{"compound": "SbAsS3", "space_group": "Pna21", "method": "r2SCAN+D4", "magnetic moment [μB per atom]": 0.00}
{"compound": "HfGeO4 (hafnium germanate)", "space_group": "I4_1/a", "method": "DFT-HSE06", "calculated electronic band gap [eV]": 6.24}
{"compound": "K2MgTe2O6", "space_group": "R-3m", "method": "DFT-HSE06", "calculated Eg (direct) [eV]": 5.12}
{"compound": "NbSeS", "space_group": "Cm", "method": "DFT-r2SCAN", "magnetic moment [μB per atom]": 0.00}
{"compound": "TlLaSnCl6", "space_group": "P3", "method": "DD-r2SCANH with spin-orbit coupling", "minimum direct energy gap less the fundamental gap with the dielectric-dependent hybrid DD-r²SCANH [eV]": 0.00}
{"compound": "ScCuSe2", "space_group": "P2_1/m", "system": "temperature: 300", "method": "PET-MAD, anharmonic (SCPH), on a structure that the potential relaxed and DFT didn't", "anharmonicity measure σ^A at 300 K without zero-point motion (SCPH, machine-learned potential)": 0.29}
{"compound": "stannite SnHgCu2Se4", "system": "element: Cu", "method": "DFT-r2SCAN", "lowest phonon frequency ω_min across Γ (acoustic modes excluded) and the cell-doubling q-points from r2SCAN [cm⁻¹]": 28}
{"compound": "In3Y2Lu3", "space_group": "Cmcm", "method": "DFT-r2SCAN", "heat of formation [eV/atom]": -0.49}
{"compound": "MoS3 (molybdenum trisulfide)", "space_group": "P-1", "method": "r2SCAN+rVV10", "heat of formation [eV/atom]": -0.48, "lab value": "MoS3 (phase not stated): formation enthalpy -61.2 kcal/mol (298 K)"}
{"compound": "Pt3Sb2", "space_group": "Ibam", "method": "DFT-r2SCAN", "ρ [g/cm^3]": 14.25, "energy relative to the most stable decomposition products [meV/atom]": 8, "cohesive energy [eV/atom]": 4.81, "electronic DOS g(EF) [per eV per atom]": 0.25}
{"compound": "ArCl2", "space_group": "Ibam", "method": "DFT-HSE06", "calculated electronic band gap [eV]": 3.75}
{"compound": "R-niobium(V) oxide", "method": "derived from perturbation theory for the dielectric response (r2SCAN)", "maximum principal refractive index n_max": 2.23, "largest principal component of the Born dynamical charge on niobium [e]": 7.40}